{"formula": "monoclinic ordered TiGe0.5Si0.5", "sg": "P21/m, #11", "case": "at 600 kelvin", "xc": "r2SCAN", "remark": "metallic, and in good metals electrons carry most of the heat; by r2SCAN, their part is 27 W/(m K) at 300 K; the lattice part leaves out scattering by electrons, so may be too high", "phonon thermal conductivity (κph) [W m⁻¹ K⁻¹]": 8.5, "isotopically pure lattice thermal conductivity [W m⁻¹ K⁻¹]": 8.8, "phonon thermal conductivity for a grain size of 100 nm [W m⁻¹ K⁻¹]": 6.4, "phonon thermal diffusivity [mm²/s]": 3.3, "isochoric heat capacity Cv [MJ/(m³ K)]": 2.61, "mode-heat-capacity-weighted average anharmonic linewidth as a percentage of frequency": 1.1}
{"formula": "monoclinic CaMn4O6", "sg": "P21, #4", "xc": "r²SCAN+U and HSE06", "εs": 18.1}